Computed values

DFT-PBEsol predicts that Nb<sub>4</sub>CN (space group No. 119) (remark: without LO-TO splitting) has a highest-frequency Γ mode without LO–TO splitting of 664 cm^-1.
PET-OMat-S+D3(BJ) (machine-learned potential) predicts that CrVO4-type InVO<sub>4</sub> (uniaxially strained by +0.8% along [100]) has a total energy per atom referenced to zero strain of 0.377 meV per atom and a longitudinal stress in uniaxial tension (+) or compression (−) of 1.194 GPa.
HSE06+BSE gives Sr2Ga2Al2TeS7 (space group Cm) a n<sub>BSE</sub>(589 nm) of 2.526.
rVV10 predicts that SrCdAsI (space group No. 166) (biaxially strained by -1% in the (0001) plane) (remark: without LO-TO splitting) has a highest-frequency Γ mode without LO–TO splitting of 173 cm^-1.
DFT-HSE06 gives TaNiAl<sub>2</sub> intermetallic (space group No. 123) a theoretical bandgap energy of 0.00 eV.
DFT-PBEsol gives IrAg<sub>2</sub>CuAl<sub>4</sub> intermetallic (space group No. 156) (uniaxially strained by +0.8% along [11-20]) an average DOS within approximately ±0.2 eV of the Fermi level of 0.236 states/eV per atom, a total energy per atom referenced to zero strain of 0.438 meV per atom and a longitudinal stress in uniaxial tension (+) or compression (−) of 1.094 GPa.
r²SCAN+D3(BJ)-ATM gives MgIn<sub>2</sub>GeO<sub>6</sub> (space group No. 146) an orientationally averaged electronic relative permittivity ε<sub>r</sub>,∞ of 3.965, a n<sub>avg</sub> (long-wavelength limit, mean over directions) of 1.991 and a double refraction (n<sub>e</sub> − n<sub>o</sub>) of -0.055.
LDA+U predicts that SrFe<sub>2</sub>S<sub>4</sub> (strontium iron sulfide) (space group No. 87) (same cell size and shape as BaFe<sub>2</sub>S<sub>4</sub>) has a net magnetic moment μ of 0.00 μB/atom.